Simulation summary

According to r²SCAN, an O atom (neighbours Ga at 1.81 Å (which has 4 O), Zn at 1.88 Å (4 O), In at 2.10 Å (5 O); 3.72 Å from the defect) at an O vacancy holding one H (charge -1; as H on metal; the missing O was bonded to 2 In and 1 Zn; nearest metals Zn at 1.4 Å, Ga at 1.5 Å, In at 2.4 Å, Zn at 2.9 Å and Zn at 3.5 Å) in amorphous InGaZnO4 (cooled at 3 K/ps) (remark: not checked against measurements; a learned potential made the glass; metals trap two of the electrons, and in HSE06 such forms are almost never as stable as charge +1; without the cell's charged background, about 0.2 eV higher per unit of positive charge; with the core hole its sign may differ) has an O 1s XPS binding energy shift (initial-state approximation) referenced to the mean of all O sites in the defect-free film of -0.66 eV and a change in the atom's initial-state O 1s binding energy on introducing the defect of -1.09 eV.
According to PBE0-D3(BJ)//ωB97X-D3(BJ), the gas-phase ion-pair formation e⁻ + CH2F → CH2⁺ + F⁻ + e⁻ (remark: not checked against measurements) has a thermodynamic energy threshold E_thr at 0 K of 12.38 eV.